{"compound": "PbCd3S4", "space_group": "Pm-3m", "method": "BLYP", "elastic Debye temperature [K]": 246.3}
{"compound": "Ba3OSe2", "space_group": "P-3m1", "method": "PBEsol", "elastic Debye temperature [K]": 194.2}
{"compound": "Cu2CaO4", "space_group": "Pmna", "method": "PBEsol", "elastic Debye temperature [K]": 416.9}
{"compound": "AuPtCoMn", "space_group": "Pmmm", "method": "PET-OMat-S (machine-learned potential)", "remark": "not the ground state", "elastic Debye temperature [K]": 308.2}
{"compound": "SnLi2SSe2", "space_group": "Imm2", "method": "LC-ωPBE", "elastic Debye temperature [K]": 227.8}
{"compound": "Rb2LaBiTe2S2", "space_group": "P2/m", "method": "CAM-B3LYP", "elastic Debye temperature [K]": 199.1}
{"compound": "InAuPt2", "space_group": "P4/mmm", "method": "HSE06", "elastic Debye temperature [K]": 256.9}
{"compound": "Cd2BeS2Se", "space_group": "I-4m2", "method": "r2SCAN", "elastic Debye temperature [K]": 255.2}
{"compound": "Rh2Mn2YLaP4", "space_group": "C222", "method": "PBEsol", "elastic Debye temperature [K]": 477.9}
{"compound": "HfSnO3", "space_group": "R3m", "method": "PBEsol", "elastic Debye temperature [K]": 366.4}
{"compound": "Mg2ScSn", "space_group": "P4/mmm", "method": "HSE06", "elastic Debye temperature [K]": 397.3}
{"compound": "MgNbCuNi", "space_group": "F-43m", "method": "PBEsol", "elastic Debye temperature [K]": 401.4}